HSE06 run on B1 MgO, point defect Cr_Mg, charge 0, spin 2, about D4h symmetry, nucleus: O with 1 Cr at 2.07 Å and 5 Mg at 2.12 to 2.13 Å, 2.07 Å from the atom with the most spin, mean of 2 alike finished: principal ¹⁷O hyperfine value (smallest in size) = 0.52 MHz, principal ¹⁷O hyperfine value (middle in size) = 0.52 MHz, principal ¹⁷O hyperfine value (largest in size) = 2.89 MHz, core-polarization part of the isotropic ¹⁷O hyperfine coupling = 0.32 MHz